| Compound | Case | Theory | Result |
|---|---|---|---|
| wurtzite AlN | substitutional tantalum impurity at the aluminum site, charge +2 | HSE | shortest Ta–N distance around Ta (×3) 1.93 Å; Ta–N bond-stretching force constant (3 nearest N neighbours) 21.2 eV/Å²; Ta–N distance (4th nearest N atom) 1.95 Å; Ta–N stretching force constant for the 4th nearest N atom 18.7 eV/Å² |
| wurtzite GaN | substitutional tantalum impurity at the gallium site, charge +2 | r²SCAN | shortest Ta–N distance around Ta (×4) 1.95 Å; Ta–N bond-stretching force constant (4 nearest N neighbours) 19.0 eV/Å² |